DFT results

We ran HSE06 + spin-orbit coupling on conduction-band electrons in NbRhSn in F-43m and found that its maximum power factor per unit relaxation time (PF/τ) for Seebeck magnitudes ≥ 100 μV/K at 600 K is 21 ×10¹⁰ W/(m K² s).

When free holes in MgAl2Te4 in I-4 is calculated with HSE06 + spin-orbit coupling, the (S²σ/τ)_max at T = 300 K is 8.7 ×10¹⁰ W/(m K² s), the (S²σ/τ)_max at T = 600 K is 24 ×10¹⁰ W/(m K² s) and the (S²σ/τ)_max at T = 900 K is 37 ×10¹⁰ W/(m K² s).

When holes in ZnInGaTe4 in I-4 is calculated with HSE06 + spin-orbit coupling, the maximum power factor per unit relaxation time (PF/τ) for Seebeck magnitudes ≥ 100 μV/K at 300 K is 5.9 ×10¹⁰ W/(m K² s).

When free holes in NiSi64 in P-43m is calculated with r²SCAN + spin-orbit coupling (remark: The undoped crystal's own electrons and holes change the coefficient by 10 μV/K or more up to 10¹⁸ per cm³ at 600 K and up to 10¹⁹ at 900 K, and the second set's often at heavier doping and lower temperature too. Those values, of which some even have their sign reversed, hang on the gap, and on giving electrons and holes the same relaxation time. HSE06 gives these bands a gap of 0.98 eV), the (S²σ/τ)_max at T = 300 K is 23 ×10¹⁰ W/(m K² s), the (S²σ/τ)_max at T = 600 K is 28 ×10¹⁰ W/(m K² s) and the (S²σ/τ)_max at T = 900 K is 30 ×10¹⁰ W/(m K² s).